First-principles data

When Mo₄In₁₇S₃₂ (R3m) is calculated with DFT-r2SCAN (remark: the magnetic order is undecided), the magnetization M is 0.0 μ_B/atom.

We ran r2SCAN+rVV10 on UBr₃Cl (Imm2) (remark: the magnetic order is undecided) and found that its magnetization M is 0.4 μ_B/atom.

When Cd₃K₂Te₄ (P4₂/nnm) is calculated with r2SCAN+rVV10, the magnetization M is 0.0 μ_B/atom.

We ran DFT-r2SCAN on GeReO4 (I41md) and found that its magnetization M is 0.0 μ_B/atom.

We ran r2SCANh on MoNaCsO₄ (Cc) and found that its magnetization M is 0.0 μ_B/atom.

We ran r2SCAN+rVV10 on Be₂Na₃Ge₃As (Cmcm) and found that its magnetization M is 0.0 μ_B/atom.

When BiSrTe (Pmn2₁) is calculated with DFT-r2SCAN, the magnetization M is 0.0 μ_B/atom.

When TlK₃Br₄ (Pm-3m) is calculated with r2SCAN+rVV10, the magnetization M is 0.0 μ_B/atom.

We ran DFT-r2SCAN on Pd₅Co₃Fe₈ (Pm-3m) and found that its magnetization M is 2.1 μ_B/atom.

When Ti₄La₃O₁₂ (Im-3) is calculated with DFT-PBE, the magnetization M is 0.0 μ_B/atom.

When CsCaCl3 (I4/mcm) is calculated with r2SCAN+rVV10, the magnetization M is 0.0 μ_B/atom.

We ran r2SCAN+U on CrGeO3 (P21/c) and found that its magnetization M is 0.0 μ_B/atom.

We ran DFT-PBE on ReLi₂N₃ (Imm2) and found that its magnetization M is 0.0 μ_B/atom.

We ran DFT-r2SCAN on TcNbB (P-62m) and found that its magnetization M is 0.0 μ_B/atom.

We ran r2SCAN+U on NiK₂IO₆ (P1) (remark: the magnetic order is undecided) and found that its magnetization M is 0.1 μ_B/atom.

We ran DFT-PBEsol on Cu4Mn3O8 (P2/m) and found that its magnetization M is 0.5 μ_B/atom.

We ran DFT-PBE on U3VSb5 (P63/mcm) and found that its magnetization M is 1.0 μ_B/atom.

When CuK₂Cl₂F₂ (I4/mmm) is calculated with DFT-r2SCAN (remark: the magnetic order is undecided), the magnetization M is 0.1 μ_B/atom.

We ran r2SCAN+U on Ca5Ni2O8 (Immm) and found that its magnetization M is 0.0 μ_B/atom.

We ran PBE+U on FeNbBr6 (C2) (remark: the magnetic order is undecided) and found that its magnetization M is 0.4 μ_B/atom.

We ran HSEsol on TlAl3Te5 (Cm) and found that its magnetization M is 0.0 μ_B/atom.

We ran DFT-PBE on FeTa₂ (Fddd) and found that its magnetization M is 0.2 μ_B/atom.

We ran r2SCAN+U on V₂MnO₇ (R-3m) and found that its magnetization M is 0.0 μ_B/atom.

When PtSr₂GeO₆ (I4/m) is calculated with DFT-r2SCAN, the magnetization M is 0.0 μ_B/atom.